We ran r2SCAN on an O atom (neighbours Zn at 1.93 Å (which has 4 O), Zn at 1.96 Å (3 O), Zn at 2.03 Å (4 O), Zn at 2.05 Å (4 O); 3.23 Å from the defect) at an O vacancy holding one H (charge 0; as H on metal; the missing O was bonded to 4 Zn; nearest metals Zn at 1.9 Å, Zn at 1.9 Å, Zn at 2.2 Å, Zn at 2.7 Å and Zn at 2.9 Å) in amorphous Ga-Zn-O with Ga:Zn = 1:5 (remark: not checked against measurements; a learned potential made the glass; it may ionize in a larger cell; this form is never the stable one in HSE06) and found that its one-third of the trace of the ¹⁷O hyperfine tensor is -47.9 MHz, its ¹⁷O hyperfine tensor eigenvalue closest to zero is -40.4 MHz, its intermediate-magnitude principal value of the ¹⁷O hyperfine tensor is -40.5 MHz and its ¹⁷O hyperfine tensor eigenvalue of greatest magnitude is -62.8 MHz.
When gaseous CoCp(C2Me2) (name: (2-butyne)(cyclopentadienyl)cobalt) is calculated with binary-encounter-Bethe (BEB) theory on G0W0 levels//ωB97X-D3(BJ) (remark: not checked against measurements; a ground state's spin is unsure), the maximum total electron-impact ionization cross section is 26.8 Å² and the peak position of the electron-impact ionization cross section is 78 eV.
When the recoil ejection of SO from the surface of single-layer MoS2 loaded with 8.6 nm⁻² of added O (kick along the outward normal to the group SO as a whole, which has 2 S-O bonds to the surface and whose S lies 3.25 Å below the highest atom, 1.40 nm² cell at 0 K) is calculated with PBEsol on r2SCAN geometries (remark: not checked against measurements), the single-point removal energy of neutral SO with no geometry optimization is 4.70 eV.
When the gas-phase proton-transfer ligand exchange between RuOF4 and HN(CH3)2 forming RuO(N(CH3)2)F3 + HF is calculated with transition-state theory with Eckart tunneling on PW6B95-D3(BJ)//ωB97X-D3(BJ) (remark: the same calculation in ωB97M-V missed its lab check on rates; overstated, as the saddle lies below the reactants), the base-10 logarithm of the limiting high-pressure rate constant k∞ in cm³ molecule⁻¹ s⁻¹ at 100 °C is -9.4, the base-10 logarithm of the limiting high-pressure rate constant k∞ in cm³ molecule⁻¹ s⁻¹ at 200 °C is -9.5, the base-10 logarithm of the limiting high-pressure rate constant k∞ in cm³ molecule⁻¹ s⁻¹ at 300 °C is -10.1 and the base-10 logarithm of the limiting high-pressure rate constant k∞ in cm³ molecule⁻¹ s⁻¹ at 400 °C is -10.6.